First-principles data

| compound | symmetry | system | theory | d_min(H-Si) [angstrom] | d_min(H-Ti) [angstrom] | separation of the hydrogen atom from the closest ideal H-neighboring silicon lattice site [angstrom] | H jump distance [angstrom] |
|---|---|---|---|---|---|---|---|
| orthorhombic TiSi₂ | Fddd | Hᵢ migration, a < b < c, at the highest saddle point for diffusion in the (001) plane, H coordinated by 2 Si and 1 Ti | r2SCAN | 1.66 | 1.80 | 1.43 | 1.31 |